With PBE0-D3(BJ)//ωB97X-D3(BJ), we obtain for the gas-phase ion-pair formation e⁻ + GaMe2(OMe) → GaMe2⁺ + OCH3⁻ + e⁻ (remark: not checked against measurements) a thermochemical threshold energy at 0 K of 8.39 eV. With r²SCAN-D4//ωB97X-D3(BJ), we obtain for the gas-phase ion-pair formation e⁻ + HfF2(NMe2) → HfF2⁺ + NMe2⁻ + e⁻ (remark: not checked against measurements) a thermochemical threshold energy at 0 K of 11.12 eV. Calculations on the gas-phase reaction e + Hf(NCO)$_2$ → NCO⁺ + Hf(NCO) + 2e with r²SCAN-D4//ωB97X-D3(BJ) (remark: not checked against measurements) yield a thermochemical threshold energy at 0 K of 17.14 eV. With PBE0-D3(BJ)//ωB97X-D3(BJ), we obtain for the gas-phase dissociative electron attachment e⁻ + VCl4 → VCl3 + Cl⁻ (remark: not checked against measurements) a thermochemical threshold energy at 0 K of -0.50 eV. Calculations on AlH⁻ formation through loss of neutral CF$_3$ in DEA to gaseous AlH(CF$_3$) with r²SCAN-D4//ωB97X-D3(BJ) (remark: not checked against measurements) yield a thermochemical threshold energy at 0 K of 1.57 eV. With PBE0-D3(BJ)//ωB97X-D3(BJ), we obtain for electron-impact polar dissociation of SeCl gas to Cl⁻ + Se⁺ (remark: not checked against measurements) a thermochemical threshold energy at 0 K of 9.02 eV. With ωB97M-V//ωB97X-D3(BJ), we obtain for the Cl⁺ + Be + 2e⁻ channel in the electron ionization of gas-phase BeCl (remark: not checked against measurements) a thermochemical threshold energy at 0 K of 16.84 eV. With B2GP-PLYP-D3(BJ)//ωB97X-D3(BJ), we obtain for the gas-phase dissociative electron attachment e⁻ + GeMe3(SMe) → GeMe2(SMe) + CH3⁻ (remark: not checked against measurements) a thermochemical threshold energy at 0 K of 3.33 eV. With CCSD(T)//ωB97X-D3(BJ), we obtain for electron-impact ion-pair formation from gas-phase GeBrI giving GeBr⁺ and I⁻ (remark: not checked against measurements) a thermochemical threshold energy at 0 K of 7.02 eV. Calculations on the gas-phase reaction e + TiH$_3$Cl → TiH$_3$ + Cl⁺ + 2e with ωB97M-V//ωB97X-D3(BJ) (remark: not checked against measurements) yield a thermochemical threshold energy at 0 K of 17.32 eV. Calculations on electron-impact dissociative attachment of RuCl2Br2 gas forming RuClBr2 and Cl⁻ with CCSD(T)//ωB97X-D3(BJ) (remark: not checked against measurements; some of this molecule's thresholds have a large triples correction) yield a thermochemical threshold energy at 0 K of -1.07 eV. With CCSD(T)//ωB97X-D3(BJ), we obtain for the gas-phase dissociative ionization e⁻ + Al(vinyl)3 → Al(vinyl)2⁺ + C2H3 + 2 e⁻ (remark: not checked against measurements) a thermochemical threshold energy at 0 K of 10.27 eV. With r²SCAN-D4//ωB97X-D3(BJ), we obtain for the gas-phase dissociative ionization e⁻ + BN → N⁺ + B + 2 e⁻ (parent molecule: boron mononitride) (remark: not checked against measurements) a thermochemical threshold energy at 0 K of 19.59 eV. Calculations on SH⁻ formation from gaseous Mg(SH)$_2$ by electron-induced ion-pair dissociation, leaving Mg(SH)⁺ with CCSD(T)//ωB97X-D3(BJ) (remark: not checked against measurements) yield a thermochemical threshold energy at 0 K of 8.60 eV. With ωB97M-V//ωB97X-D3(BJ), we obtain for the gas-phase ion-pair formation e⁻ + AsH2Ph → AsH2⁻ + Ph⁺ + e⁻ (remark: not checked against measurements) a thermochemical threshold energy at 0 K of 10.00 eV. Calculations on the gas-phase dissociative ionization e⁻ + GeCl(NMe2) → Ge(NMe2) + Cl⁺ + 2 e⁻ with ωB97M-V//ωB97X-D3(BJ) (remark: not checked against measurements) yield a thermochemical threshold energy at 0 K of 17.20 eV.